At the PBEsol level, orthorhombic Re5FeSn2 (Amm2) (at a pressure of 15 GPa) shows a density of states N(E) averaged over approximately EF ± 0.2 eV of 0.893 states/eV per atom, a near-EF spin polarization of -6.66 % and a largest on-site spin moment of 1.679 μ_B.
At the r2SCAN level, SnMoSe4 (P-6m2) (+0.75% biaxial strain in the (0001) plane) shows a density of states N(E) averaged over approximately EF ± 0.2 eV of 0.238 states/eV per atom.
According to PBEsol, monoclinic ZrNi3GeSi3 (Pm) (with the lattice vectors of TiNi3GeSi3) has a density of states N(E) averaged over approximately EF ± 0.2 eV of 0.540 states/eV per atom.
At the PBE level, B2 AgMg (Pm-3m) (on the lattice of AgCd) shows a density of states N(E) averaged over approximately EF ± 0.2 eV of 0.302 states/eV per atom, a Fermi-surface average of vF of 12.71 10⁵ m/s, a VRH shear modulus G of 24.14 GPa, a Young's modulus (Voigt–Reuss–Hill average) of 62.74 GPa, a C11 of 65.82 GPa and a C12 of 45.41 GPa. Measurements on unstrained AgMg (B2, Pm-3m) find a C12 of 56 GPa (single crystal, 298 K). Measurements on unstrained AgMg (beta', Pm-3m) find a C11 of 85.35 GPa (single crystal, 200 K).